DFT results

Tetrakis(dimethylamido)hafnium adsorbed on a full inhibitor layer of 1,3-dimethylimidazol-2-ylidene (bound by IMe + H* → C5H9N2*; 0.8 per nm²) on amorphous HfO2 with 6.7×10¹⁴ OH/cm² (simulation cell cross-section 1.19 nm²) was studied in transition-state theory on HSE06-D3(BJ)//r²SCAN+rVV10 (remark: not checked against measurements; crowded by its periodic images; one patch of a glass that a learned potential made; with estimated vibrations), where its Arrhenius activation energy of molecular desorption (250 °C) equals 1.93 eV, its log10 of the rate constant of molecular desorption in s⁻¹ (150 °C) equals 1.7, its log10 of the rate constant of molecular desorption in s⁻¹ (250 °C) equals 6.1 and its log10 of the rate constant of molecular desorption in s⁻¹ (350 °C) equals 9.1.
Within HSE06 hybrid DFT, Ga on In's site with added H near the interface of amorphous HfO2 on amorphous In2O3 (3.1 Å into the amorphous In2O3 from interface 1) (remark: one site in one model) is found to have a net spin moment (charge state +1) of 0.00 μB.
Within transition-state theory on r²SCAN+rVV10, the reaction HfCl4 → HfCl3* + Cl* at a full inhibitor layer of methanesulfonic acid (bound by MeSO3H → CH3SO3* + ½ H2; 5.7 per nm²) on Ru(0001) (clean surface) (surface cell area 1.57 nm², p = 10 Pa) (remark: not checked against measurements; from a constrained structure, not a true saddle; includes a rearrangement of the surface; the inhibitors move aside, over an unknown barrier; the top may be a constrained point on the way into the layer; with estimated vibrations) is found to have a log10 of the prefactor of the reaction from the adsorbed state in s⁻¹ (250 °C) of 13.5 and a log10 of the rate constant of the reaction from the adsorbed state in s⁻¹ (250 °C) of -2.1.
Within DFT-LDA, (La, Al) co-substituted perovskite CaTiO3 (1 La on Ca sites and 1 Al on Ti sites per 8 formula units) (SG P1, 1 SQS cell, unstressed, pc axes a ≤ b ≤ c) (remark: the same calculation in PBEsol on the r2SCAN+rVV10 structure missed its lab check) is found to have an optical permittivity along a of 5.96, an optical permittivity along b of 6.02 and an optical permittivity along c of 5.98.
Within PBE0-D3(BJ)//ωB97X-D3(BJ), the gas-phase dissociative electron attachment e⁻ + GaMeI2 → GaMeI + I⁻ (remark: not checked against measurements) is found to have a thermochemical threshold energy at 0 K of 0.12 eV.
The reaction O-[C4H12NSi]* + Hf(MeCp)2Me2 → O-Hf(MeCp)2Me* + [C4H12NSi]Me (Hf(MeCp)2Me2 = dimethylbis(methylcyclopentadienyl)hafnium) at a full inhibitor layer of bis(dimethylamino)dimethylsilane (bound by SiMe2(NMe2)2 + H* → SiC4H12N* + C2H7N; 2.1 per nm²), less one molecule per cell, on amorphous SiO2 with 4.1×10¹⁴ OH/cm² (surface cell area 1.45 nm², p = 10 Pa) was studied in transition-state theory on HSE06-D3(BJ)//r²SCAN+rVV10 (remark: not checked against measurements; a higher saddle may lie on the way; from a constrained structure, not a true saddle; one patch of a glass that a learned potential made; the reference layer relaxed to a lower form; the slab has a lower form; the true top may be higher; with estimated vibrations), where its log10 of the rate constant of the reaction from the adsorbed state in s⁻¹ (250 °C) equals -16.4.
the gas-phase ion-pair formation e⁻ + MeNHNH2 → NH2NHCH2⁺ + H⁻ + e⁻ (parent molecule: methylhydrazine) was studied in r²SCAN-D4//ωB97X-D3(BJ) (remark: not checked against measurements), where its thermochemical threshold energy at 0 K equals 9.03 eV.
Sr-substituted m-phase Hf0.5Zr0.5O2 (P21/c) with a Sr cation fraction of 3.12% and a compensating O-vacancy fraction of 1.56% (fully relaxed, single Zr16Hf15SrO63 SQS) was studied in DFT-LDA (remark: not checked against measurements), where its shortest edge of the pseudocubic cell equals 5.079 Å, its middle edge of the pseudocubic cell equals 5.174 Å and its longest edge of the pseudocubic cell equals 5.241 Å.
rubidium hexabromoantimonate(IV) (Rb2SbBr6) (Fm-3m, #225) (structure optimized with r2SCAN) was studied in LAK (remark: without dispersion, so weakly bound layers or chains may lie too far apart), where its ballistic conductance per area (across the (001) plane) equals 0.102 ×10¹⁵ S/m², its ballistic conductance per area (across the (110) plane) equals 0.117 ×10¹⁵ S/m² and its ballistic conductance per area (across the (111) plane) equals 0.123 ×10¹⁵ S/m².
Within scalar-relativistic r²SCAN, the Na + Sr system (two neutral atoms in free space) (lowest-lying state found, unrestricted orbitals) is found to have an expectation value of S² (0.2 Å apart) of 0.75, an expectation value of S² (0.25 Å apart) of 0.75, an expectation value of S² (0.3 Å apart) of 0.75, an expectation value of S² (0.35 Å apart) of 0.75, an expectation value of S² (0.4 Å apart) of 0.75 and an expectation value of S² (0.45 Å apart) of 0.75.
Within PBEsol ΔSCF on r²SCAN+rVV10 geometries, a Cl atom (bonded to Si, and to Ir of the surface; Cl-Si 2.18 Å, Cl-surface Ir 2.49 Å) of intact adsorbed SiHCl3 on bare Ir(111) slab (surface concentration Γ = 0.98 nm⁻²) (remark: not checked against measurements; partly dissociated, with a bond stretched by over 18%; at best metastable, as a reacted form is lower) is found to have a core-level Cl 2p3/2 binding-energy shift (relative to Cl bonded to Si in gaseous SiHCl3, after adding the adsorbate-free surface's work function) of -1.97 eV.
Within HSE06 (relaxed in HSE06), N on O's site in amorphous Ga-Zn oxide (Ga:Zn = 2:1) (at an O site originally bonded to Ga at 1.85 Å, Ga at 1.92 Å, Zn at 2.20 Å, Zn at 2.24 Å) (remark: a learned potential made the glass; not checked against measurements, and a related check on crystals missed; one site in one model; may include the glass's own relaxation) is found to have a transition level below conduction band (+1/0) of 1.58 eV, a transition level below conduction band (0/-1) of 1.40 eV, a transition level above valence band (+1/-1) of 1.80 eV, a transition level above valence band (+1/0) of 1.71 eV and a transition level above valence band (0/-1) of 1.89 eV.
Within PBEsol (partly with r²SCAN force constants) + T-matrix and Boltzmann transport, B on In's site in ZnInGaO4 (R3m) (ordered model, neutral, B relaxed off the site, like an interstitial beside a vacancy, averaged over directions) (remark: the same calculation in r2SCAN missed its lab check; the real, disordered material conducts heat much less well) is found to have a lattice thermal conductivity at 300 K (1e17 defects/cm³) of 23.2 W/(m K), a lattice thermal conductivity at 300 K (1e18 defects/cm³) of 23.1 W/(m K), a lattice thermal conductivity at 300 K (1e19 defects/cm³) of 21.8 W/(m K), a lattice thermal conductivity at 300 K (1e20 defects/cm³) of 16.0 W/(m K) and a lattice thermal conductivity at 300 K (1e21 defects/cm³) of 7.40 W/(m K).
the transition state of the gas-phase reaction Ru(dmbd)(CO)2 + C6H5OH → RuH(OC6H5)(dmbd)(CO)2 (singlet path; second reactant: a molecular model of a phenolic hydroxyl; surface modeled: an oxidised carbon mask, or a resist; dmbd: 2,3-dimethylbutadiene) was studied in ωB97X-D3(BJ), where its magnitude of the imaginary frequency equals 1118 cm-1 and its total Hirshfeld charge on the first reactant's atoms equals 0.27 e.
Within r2SCAN meta-GGA, amorphous indium gallium zinc oxide (In:Ga:Zn = 2:2:1 in atomic ratio) with interstitial chlorine (charge -1, as a chloride ion, with Cl bonded to In at 2.61 Å, In at 2.62 Å, In at 2.90 Å) (remark: a learned potential made the glass) is found to have a highest harmonic wavenumber of the defect's atoms, with the host held of 276 cm-1 and a Bader charge of that Cl of -0.69 e.
Within RPBE ΔSCF on r²SCAN+rVV10 geometries, an O atom (in C2F3O2; bonded to C) of reacted CF3COOH (split into C2F3O2 (on Mo) and H (on Mo)) on Mo(110), with half a layer of O in threefold hollows (2×1) (coverage 0.89 per nm²) (remark: not checked against measurements; other products may be lower) is found to have a core-level O 1s binding-energy shift (relative to O bonded to C in gaseous CF3COOH, after adding the adsorbate-free surface's work function) of -3.12 eV.
the elementary step SiBr2Cl2* + * → SiBrCl2* + Br* on NbSi2(10-12) with Si termination was studied in harmonic transition-state theory on optB88-vdW//rev-vdW-DF2 (remark: the same calculation in rev-vdW-DF2 missed its lab check on barriers), where its log10 of the forward rate constant in s⁻¹ (200 °C) equals 8.9, its log10 of the forward rate constant in s⁻¹ (300 °C) equals 9.5, its log10 of the forward rate constant in s⁻¹ (400 °C) equals 10.0, its log10 of the backward rate constant in s⁻¹ (300 °C, per site at unit coverages) equals -2.3 and its log10 of the reaction probability per collision from the gas (300 °C) equals -2.7.
An O atom (bonded to 2 In, 1 Ga and 1 Zn; 3.38 Å from the defect) at interstitial H (charge -1; as H on metal; nearest metals Ga at 1.8 Å, In at 1.8 Å, Zn at 2.9 Å, In at 3.0 Å and In at 3.3 Å) in amorphous In-Ga-Zn oxide (In:Ga:Zn = 3:1:2) was studied in r2SCAN meta-GGA (remark: such values missed their lab check; a learned potential made the glass; usually not the lowest form at this charge), where its quadrupole coupling C_Q of ¹⁷O equals 3.20 MHz and its field-gradient asymmetry η equals 0.71.
A Ga atom (neighbours O at 1.83, 1.84, 1.84 and 1.89 Å; nearest metal Zn at 2.98 Å; 2.34 Å from the defect) at interstitial H (charge 0; as H on metal; nearest metals Zn at 1.8 Å, Zn at 2.3 Å, Zn at 2.3 Å, Ga at 2.3 Å and Ga at 2.5 Å) in amorphous In-Ga-Zn-O (In:Ga:Zn = 4:1:1) was studied in LAK on r²SCAN geometries (remark: a learned potential made the glass; the structure isn't a minimum in HSE06; this form is never the stable one in HSE06), where its net s spin on the atom (in its PAW sphere) equals -0.003 electrons, its net p spin on the atom (in its PAW sphere) equals -0.005 electrons and its net d spin on the atom (in its PAW sphere) equals 0.002 electrons.
the Sr–I bond in gas-phase SrI was studied in PBE0-D3(BJ)//ωB97X-D3(BJ) (remark: not checked against measurements; the neutral has a lower form), where its bond dissociation energy at 0 K equals 3.03 eV.
O vacancy in amorphous Ga–Zn–O with a cation ratio Ga:Zn of 5:1 (N = 174 atoms, sample 2, E_F − E_CBM = 0, with respect to ½O2) was studied in r2SCAN meta-GGA (remark: a learned potential made the glass; not checked against measurements), where its lowest formation energy plus long-range migration barrier (charge +2) equals 4.87 eV.
cyclo[C(CH2)CHCHCHCH]* → cyclo[C(CH)CHCHCHCH]* + H* on Ni-terminated δ-Ni2Si(100) (axes b < a < c) was studied in rev-vdW-DF2 (remark: not checked against measurements), where its reaction energy (each species adsorbed separately) equals 0.67 eV.
Within r2SCAN meta-GGA, Si-terminated fluorite NiSi2(111) with a flat, clean surface (termination with the outermost layer 0.78 Å above the (Ni) layer beneath it, primitive surface unit cell) (remark: not checked against measurements) is found to have a fraction of electrons reflected into another band of 0.22.
Within r2SCAN meta-GGA, O interstitial in amorphous In2O3 (site that at defect charge 0 hosts a peroxo group, with three O–In bonds of 2.22, 2.28 and 2.34 Å from one O and two of 2.15 and 2.51 Å from the other) (remark: a learned potential made the glass; not checked against measurements, and a related check on crystals missed; one site in one model) is found to have a transition level above valence band (0/-2) of 0.85 eV.